Computed values

Q: What does r2SCAN+rVV10 give for the reaction SiCl4(g) + H* → SiCl3* + HCl(g) (exchange with a surface group; the two bonds swap partners) at a surface Ge atom on (110) face of germanium capped with hydrogen atoms (1.36 nm² slab cell)?
A: The d_Si-Ge (new bond, final state) is 2.39 angstrom.

Q: What does r2SCAN+rVV10 give for the reaction SiH2Cl2(g) → SiHCl2* + H* (dissociative adsorption) at the two atoms of one dimer (bare Ge and bare Ge) on bare Si(001)-2×1 capped with three atomic layers of Ge (2.36 nm² slab cell)?
A: The d_Si-Ge (new bond, final state) is 2.35 angstrom and the d_H-Ge (new bond, final state) is 1.54 angstrom.